First-principles data

| Crystal | Case | Method | Ionization energy [eV] | experiment |
|---|---|---|---|---|
| Sn$_3$GeTeS$_3$Se$_4$ | two-dimensional crystal | DFT (LDA) | 5.96 | - |
| rock salt zinc monoxide(110) slab | thickness t = 15.1 Å | DFT-PBEsol | 5.17 | ZnO (P63mc): ionisation energy = 7.3 eV (n-type, depends on adsorbed gases) |